Simulation summary

We ran r2SCAN on Hf4Rh3Zn [I4/mmm] and found that its ΔH<sub>f</sub> is -0.70 eV per atom.
When InAlS<sub>2</sub> [Ima2] is calculated with PET-MAD-S 1.6 (machine-learned potential), the average volume per atom is 24.2 A^3/atom.
When CoAu<sub>5</sub>(110) [P4/mmm] (8.1 Å film) is calculated with PBEsol, the density of electronic states g(E) within roughly 0.2 eV on either side of the Fermi level is 0.764 states/eV per atom and the maximum site-projected spin moment is 1.959 μ_B.
We ran HISS on the (001) surface of SrTiF6 [Fm-3m] (12.8 Å film) (remark: doubtful: it includes the strain energy of another functional's geometry) and found that its surface energy γ is 0.28 J/m2.
We ran r2SCAN on HNiOCl(010) [R3m] (8.1 Å film) and found that its valence band maximum below the vacuum level is 6.67 eV.
When AgCu<sub>2</sub>Sn<sub>4</sub>(10-11) [R-3m] (3.7 Å film) is calculated with r2SCAN, the mean nearest-neighbor separation is 2.630 Å, the film thickness measured between the outermost atomic centers is 2.031 Å and the minimum interatomic distance is 2.600 Å.
When O substituting for N (site 2 of 2) in Al8C3N4 [R-3m] (1 in 12) is calculated with HSE06 (remark: doubtful: it includes the strain energy of another functional's geometry), the ΔE<sub>sub</sub> is -0.69 eV.
When a Sb-on-Ge substitution (next to 1 S) in SnGe<sub>3</sub>S<sub>2</sub>Te<sub>2</sub> [Pm] (1 in 12) is calculated with r2SCAN (remark: doubtful: it includes the strain energy of another functional's geometry), the ΔE<sub>sub</sub> is 0.73 eV.
When Mo<sub>6</sub>Co [I4/mmm] is calculated with PBEsol, the density of electronic states g(E) within roughly 0.4 eV on either side of the Fermi level is 1.021 states/eV per atom, the DOS spin polarization near E<sub>F</sub> is -9.79 % and the maximum site-projected spin moment is 1.111 μ_B.
When PdPtGe(100) [P4/nmm] (9.6 Å film) is calculated with PBEsol, the surface energy γ is 1.47 J/m2.
When a two-dimensional (2D) nanosheet of Li<sub>2</sub>OsCl<sub>6</sub> [R-3] (1 layer) is calculated with r2SCAN, the DOS spin polarization near E<sub>F</sub> is -100 % and the maximum site-projected spin moment is 1.323 μ_B.
We ran vdW-DF3-opt1 on LaYAl<sub>2</sub>(110) [P4/mmm] (20.6 Å film) (remark: doubtful: it includes the strain energy of another functional's geometry) and found that its surface energy γ is 1.18 J/m2.